Q: What does r2SCAN+SOC give for a neutral Sr monovacancy (next to 4 Au and 8 Zn) in Zn3AuSr2 in No. 69 (relative to the pure elements, supercell of 36 atoms) (remark: doubtful: it includes the strain energy of another functional's geometry)?
A: The energy of formation is 2.97 eV.

Task: estimate the LAK result for RuMoGe2 in No. 4.
Answer: calculated band gap E_g 0.00 eV

Task: estimate the HSE06 result for Sr8Ca in I4/mmm.
Answer: calculated band gap E_g 0.00 eV

Q: What does r2SCAN give for a neutral Ta monovacancy in TaHfB4 in No. 191 (54-atom host supercell)?
A: The DOS near E_F (about ±0.4 eV) is 0.167 states/eV per atom.

Task: estimate the HSE06 result for a (110) slab of OsSr2H6 in No. 225 (t_film = 10.7 Å).
Answer: calculated band gap E_g 2.65 eV

Q: What does PBEsol give for Pd7Mn3 in No. 12 (remark: not the ground state)?
A: The total magnetic moment per atom is 1.33 μ_B/atom.

Q: What does LDA give for the (0001) surface of α-quartz SiO2 in P3221 (7.3 Å film) (remark: doubtful: it includes the strain energy of another functional's geometry)?
A: The specific surface energy is 2.54 J/m².
In experiments on SiO2 (quartz, P3121), the mean surface energy is 0.78 J/m² (powder).

Q: What does r2SCAN give for Ca2LaYGa4Si2Ge2 in C2/m?
A: The calculated band gap E_g is 0.00 eV.

Q: What does optPBE-vdW give for a (11-20)-oriented film of CoRuNb (thickness ~8 Å, Ni replacing the outermost Co atoms)?
A: The DOS near E_F (about ±0.2 eV) is 0.910 states/eV per atom.

Q: What does BEEF-vdW give for Ru3CoNiAl5 in P4mm?
A: The calculated band gap E_g is 0.00 eV.

Q: What does HSEsol give for a (100) slab of Rh7V3 in No. 12 (t_film = 13.3 Å)?
A: The calculated band gap E_g is 0.00 eV.

Task: estimate the SevenNet-l3i5 (machine-learned potential) result for Ge substituting for N in MgCN2 in R-3m (1 in 32).
Answer: substitution energy E_sub 4.64 eV

Task: estimate the r2SCAN result for Hf4In2ScN7 in No. 12.
Answer: DOS near E_F (about ±0.4 eV) 0.160 states/eV per atom

Q: What does HSE06 give for a (11-20) slab of CuAgF6 in No. 148 (t_film = 7.9 Å)?
A: The calculated band gap E_g is 1.32 eV.

Task: estimate the r2SCAN result for a neutral Si vacancy (site 3 of 7) in Si7Ge4Sn3 in Cm (42-atom cell).
Answer: mean radial displacement of the defect's first coordination shell (positive outward) -0.450 Å and maximum displacement of a host atom from its unrelaxed position 2.041 Å

Q: What does AM05 give for Ba2ScPd4Sb3 in P-4m2?
A: The DOS near E_F (about ±0.4 eV) is 0.580 states/eV per atom.